DFT results

According to r²SCAN-L, Al2 Mo1 Rh3 in No. 123 (uniaxial [001] strain of -1.5%) (remark: doubtful: the average over energy may be far from the value at the Fermi level itself, and can even change the other way) has an electronic density of states near the Fermi level (within about 0.2 eV) of 0.357 states/eV per atom.
At the r²SCAN+SOC level, Al1 Cu2 Sr2 in No. 166 (+2.4% equibiaxial strain in (0001), other strain components zero) shows an electronic density of states near the Fermi level (within about 0.2 eV) of 0.646 states/eV per atom, an E(ε) − E(0) of 11.88 meV per atom and an average in-plane stress (tensile positive) of 2.545 GPa.
At the DFT (PBEsol) level, TiFe2Ga in P4/mmm shows an electronic density of states near the Fermi level (within about 0.2 eV) of 0.975 states/eV per atom, a mean carrier speed at the Fermi energy of 2.166 10⁵ m/s, a spin polarization near the Fermi level of -61.45 %, a modulus of rigidity (Hill average) of 98.24 GPa, an aggregate Young's modulus Y (VRH) of 253.8 GPa and a stiffness matrix element C11 of 338.9 GPa.
According to r2SCAN meta-GGA, ordered MnAl1.5Ga1.5 in No. 21 (+2.4% equibiaxial strain in (001), other strain components zero) has an electronic density of states near the Fermi level (within about 0.2 eV) of 0.406 states/eV per atom, a spin polarization near the Fermi level of 6.62 % and a largest atomic spin magnetic moment of 2.959 μ_B.